a-GaZnO (Ga:Zn = 2:1), O atom (bonded to 2 Ga and 1 Zn at 1.84 to 2.10 Å) (the lower in coupling of 2 such), quenched structure 6, no defects
functional: HSE06 on r²SCAN geometries
remark: such values missed their lab check; a learned potential made the glass
NQCC C_Q for ¹⁷O: 4.12 MHz

amorphous In-Ga-Zn-O (In:Ga:Zn = 5:1:3), O atom (bonded to 2 In and 1 Ga at 1.81 to 2.24 Å), quenched structure 5, no defects
functional: HSE06 on r²SCAN geometries
remark: such values missed their lab check; a learned potential made the glass; the sign means little, as η is near 1
NQCC C_Q for ¹⁷O: -2.79 MHz

amorphous In-Ga-Zn-O (In:Ga:Zn = 3:2:1), O atom (bonded to 2 In and 1 Ga; to 2 In, 1 Ga and 1 Zn without the defect; 2.58 Å from the defect) at an O vacancy holding one H (charge -1; as H on metal; the missing O was bonded to 1 In, 1 Ga and 1 Zn; nearest metals In at 1.9 Å, Ga at 2.0 Å, Zn at 2.4 Å, In at 2.5 Å and Ga at 3.0 Å)
functional: LAK on r²SCAN geometries
remark: such values missed their lab check; a learned potential made the glass; it may ionize in a larger cell; metals trap two of the electrons, and in HSE06 such forms are almost never as stable as charge +1; includes a lasting rearrangement of the glass
NQCC C_Q for ¹⁷O: 2.00 MHz

a-GaZnO (Ga:Zn = 5:1), O atom (bonded to 3 Ga at 1.81 to 1.98 Å), quenched structure 5, no defects
functional: HSE06 on r²SCAN geometries
remark: such values missed their lab check; a learned potential made the glass
NQCC C_Q for ¹⁷O: 6.03 MHz

amorphous In-Ga-Zn-O (In:Ga:Zn = 1:3:6), O atom (bonded to 2 Ga and 1 Zn; 3.44 Å from the defect) at an O vacancy holding one H (charge -1; as H on metal; the missing O was bonded to 1 Ga and 3 Zn; nearest metals Ga at 1.8 Å, Zn at 2.0 Å, Zn at 2.0 Å, Zn at 2.6 Å and In at 3.3 Å)
functional: LAK on r²SCAN geometries
remark: such values missed their lab check; a learned potential made the glass; it may ionize in a larger cell; metals trap two of the electrons, and in HSE06 such forms are almost never as stable as charge +1
NQCC C_Q for ¹⁷O: 4.49 MHz

a-InGaO (In:Ga = 2:1), O atom (bonded to 1 In and 2 Ga; 3.30 Å from the defect) at interstitial H (charge +1; as a hydroxyl; nearest metals In at 2.5 Å, In at 2.7 Å, In at 2.7 Å, In at 2.8 Å and In at 2.9 Å)
functional: r2SCAN
remark: such values missed their lab check; a learned potential made the glass
NQCC C_Q for ¹⁷O: 5.34 MHz
electric field gradient asymmetry parameter: 0.10

amorphous Ga-Zn oxide (Ga:Zn = 1:1), O atom (bonded to 1 Ga and 2 Zn; 3.48 Å from the defect) at an O vacancy with one H 4.0 Å away (charge -1; as H on metal; the missing O was bonded to 2 Ga and 2 Zn; the metals nearest to the vacant site are Ga at 1.3 Å, Zn at 1.8 Å, Zn at 2.1 Å, Zn at 3.2 Å and Zn at 3.4 Å)
functional: LAK on r²SCAN geometries
remark: such values missed their lab check; a learned potential made the glass; metals trap two of the electrons
NQCC C_Q for ¹⁷O: 4.12 MHz

a-InZnO (In:Zn = 1:5), O atom (bonded to 2 In and 2 Zn; 3.04 Å from the defect) at an O vacancy (charge 0; the missing O was bonded to 4 Zn; nearest metals Zn at 1.6 Å, Zn at 1.7 Å, Zn at 1.8 Å, Zn at 2.0 Å and Zn at 3.4 Å)
functional: HSE06 on r²SCAN geometries
remark: such values missed their lab check; a learned potential made the glass
NQCC C_Q for ¹⁷O: 2.63 MHz

amorphous In-Ga-Zn-O (In:Ga:Zn = 2:3:1), O atom (bonded to 3 Ga; 3.44 Å from the defect) at interstitial H (charge +1; as a hydroxyl; nearest metals Ga at 2.5 Å, In at 2.6 Å, Ga at 2.7 Å, In at 2.9 Å and Ga at 2.9 Å)
functional: HSE06 on r²SCAN geometries
remark: such values missed their lab check; a learned potential made the glass
NQCC C_Q for ¹⁷O: 6.18 MHz

amorphous In-Ga-Zn-O (In:Ga:Zn = 2:1:1), O atom (bonded to 2 Ga and 2 Zn; 3.57 Å from the defect) at an O vacancy (charge +2; the missing O was bonded to 2 Ga and 1 Zn; nearest metals Ga at 1.8 Å, Zn at 1.9 Å, Ga at 2.7 Å, Ga at 2.7 Å and Ga at 3.4 Å)
functional: LAK on r²SCAN geometries
remark: such values missed their lab check; a learned potential made the glass; the sign means little, as η is near 1
NQCC C_Q for ¹⁷O: 2.14 MHz

a-GaZnO (Ga:Zn = 1:5), O atom (bonded to 1 Ga and 3 Zn at 1.87 to 2.12 Å), quenched structure 4, no defects
functional: HSE06 on r²SCAN geometries
remark: such values missed their lab check; a learned potential made the glass
NQCC C_Q for ¹⁷O: -3.18 MHz

a-InGaO (In:Ga = 1:2), O atom (bonded to 3 Ga at 1.87 to 1.91 Å), quenched structure 5, no defects
functional: r2SCAN
remark: such values missed their lab check; a learned potential made the glass
NQCC C_Q for ¹⁷O: 5.81 MHz
electric field gradient asymmetry parameter: 0.04

amorphous In-Ga-Zn-O (In:Ga:Zn = 3:1:1), O atom (bonded to 3 In and 1 Zn at 2.02 to 2.41 Å), quenched structure 7, no defects
functional: r2SCAN
remark: such values missed their lab check; a learned potential made the glass
NQCC C_Q for ¹⁷O: 2.15 MHz
electric field gradient asymmetry parameter: 0.74

amorphous In-Zn oxide (In:Zn = 1:2), O atom (bonded to 1 In and 3 Zn; 3.14 Å from the defect) at an O vacancy holding two H (charge +2; as one H on metal and a hydroxyl; the missing O was bonded to 1 In and 3 Zn; nearest metals Zn at 1.7 Å, In at 1.9 Å, Zn at 2.2 Å, Zn at 2.7 Å and In at 3.3 Å)
functional: LAK on r²SCAN geometries
remark: such values missed their lab check; a learned potential made the glass
NQCC C_Q for ¹⁷O: -1.38 MHz

a-InZnO (In:Zn = 2:1), O atom (bonded to 3 In and 1 Zn; to 2 In and 2 Zn without the defect; 2.66 Å from the defect) at an O vacancy (charge +2; the missing O was bonded to 3 In; nearest metals In at 2.0 Å, In at 2.0 Å, In at 2.2 Å, In at 3.4 Å and In at 3.4 Å)
functional: HSE06 on r²SCAN geometries
remark: such values missed their lab check; a learned potential made the glass
NQCC C_Q for ¹⁷O: -3.35 MHz

amorphous Ga-Zn oxide (Ga:Zn = 1:2), O atom (bonded to 1 Ga and 2 Zn; 3.64 Å from the defect) at an O vacancy (charge +2; the missing O was bonded to 1 Ga and 2 Zn; nearest metals Ga at 1.9 Å, Zn at 2.6 Å, Zn at 3.0 Å, Ga at 3.0 Å and Zn at 3.6 Å)
functional: r2SCAN
remark: such values missed their lab check; a learned potential made the glass
NQCC C_Q for ¹⁷O: 5.05 MHz
electric field gradient asymmetry parameter: 0.60

Ga2O3 in the amorphous state, O atom (bonded to 3 Ga; 3.69 Å from the defect) at an O vacancy holding one H (charge +1; as H on metal; the missing O was bonded to 3 Ga; nearest metals Ga at 1.9 Å, Ga at 2.2 Å, Ga at 2.2 Å, Ga at 3.2 Å and Ga at 3.4 Å)
functional: r2SCAN
remark: such values missed their lab check; a learned potential made the glass
NQCC C_Q for ¹⁷O: 5.67 MHz
electric field gradient asymmetry parameter: 0.25

amorphous In-Ga-Zn-O (In:Ga:Zn = 1:2:1), O atom (bonded to 2 Ga; to 1 In and 2 Ga without the defect; 1.99 Å from the defect) at interstitial H (charge -1; as a hydroxyl; nearest metals Zn at 2.5 Å, Ga at 2.5 Å, Ga at 2.6 Å, Zn at 2.9 Å and Ga at 3.1 Å)
functional: LAK on r²SCAN geometries
remark: such values missed their lab check; a learned potential made the glass; it may ionize in a larger cell; metals trap two of the electrons, and in HSE06 such forms are almost never as stable as charge +1; includes a lasting rearrangement of the glass
NQCC C_Q for ¹⁷O: -5.53 MHz

a-InGaO (In:Ga = 1:1), O atom (bonded to 1 In and 2 Ga; 2.92 Å from the defect) at an O vacancy holding one H (charge +1; as H on metal; the missing O was bonded to 1 In and 2 Ga; nearest metals Ga at 1.9 Å, Ga at 1.9 Å, In at 2.4 Å, In at 3.4 Å and Ga at 3.5 Å)
functional: r2SCAN
remark: such values missed their lab check; a learned potential made the glass
NQCC C_Q for ¹⁷O: 5.24 MHz
electric field gradient asymmetry parameter: 0.24

amorphous In-Ga-Zn-O (In:Ga:Zn = 5:1:6), O atom (bonded to 2 In and 2 Zn at 1.93 to 2.21 Å), quenched structure 5, no defects
functional: HSE06 on r²SCAN geometries
remark: such values missed their lab check; a learned potential made the glass
NQCC C_Q for ¹⁷O: 1.47 MHz

amorphous In-Ga-Zn-O (In:Ga:Zn = 1:1:4), O atom (bonded to 2 Ga and 1 Zn; 2.97 Å from the defect) at an O vacancy with one H 2.1 Å away (charge -1; as H on metal; the missing O was bonded to 1 Ga and 2 Zn; the metals nearest to the vacant site are Ga at 1.5 Å, Zn at 1.6 Å, Zn at 1.9 Å, Ga at 3.3 Å and Zn at 3.4 Å)
functional: HSE06 on r²SCAN geometries
remark: such values missed their lab check; a learned potential made the glass; it may ionize in a larger cell; metals trap two of the electrons, and in HSE06 such forms are almost never as stable as charge +1
NQCC C_Q for ¹⁷O: 4.75 MHz

amorphous In-Ga-Zn-O (In:Ga:Zn = 2:1:2), O atom (bonded to 2 In, 1 Ga and 1 Zn; to 1 In, 1 Ga and 1 Zn without the defect; 2.75 Å from the defect) at interstitial H (charge -1; as H on metal; nearest metals In at 1.8 Å, In at 2.0 Å, Zn at 2.4 Å, Zn at 2.7 Å and In at 3.2 Å)
functional: r2SCAN
remark: such values missed their lab check; a learned potential made the glass; usually not the lowest form at this charge
NQCC C_Q for ¹⁷O: 1.93 MHz
electric field gradient asymmetry parameter: 0.41

amorphous In-Ga-Zn oxide (In:Ga:Zn = 1:4:1), O atom (bonded to 2 In, 1 Ga and 1 Zn; 3.54 Å from the defect) at interstitial H (charge +1; as a hydroxyl; nearest metals Ga at 2.2 Å, Zn at 2.4 Å, Ga at 2.7 Å, In at 2.8 Å and In at 2.9 Å)
functional: HSE06 on r²SCAN geometries
remark: such values missed their lab check; a learned potential made the glass; the sign means little, as η is near 1
NQCC C_Q for ¹⁷O: 2.72 MHz

amorphous In-Ga-Zn-O (In:Ga:Zn = 3:1:2), O atom (bonded to 2 In and 1 Ga; 1.97 Å from the defect) at interstitial H (charge +1; as a hydroxyl; nearest metals In at 2.4 Å, In at 2.4 Å, Ga at 2.4 Å, Zn at 2.6 Å and Zn at 3.2 Å)
functional: LAK on r²SCAN geometries
remark: such values missed their lab check; a learned potential made the glass
NQCC C_Q for ¹⁷O: 4.15 MHz